According to r2SCAN+rVV10, a Ti atom (in Cl3Ti; bonded to 3 Cl, and to 3 O of the surface) of the adsorbed product of the step O-H* + TiCl4 → O-TiCl3* + HCl on amorphous Ta$_{2}$O$_{5}$ bearing 4.7 OH groups per square nanometer (θ = 0.79 nm⁻²) (remark: one small patch, and a learned potential made the glass; the surface is metastable, as it has a lower form; the product may have lower forms) has a shortest Ti–Cl bond length of 2.22 Å, a max. Ti-Cl bond distance of 2.29 Å, a closest Ti–O contact distance to the surface of 1.96 Å, a longest adsorbate–surface Ti–O bond of 2.32 Å and a vertical position with respect to the top non-H surface atom prior to adsorption of -0.4 Å.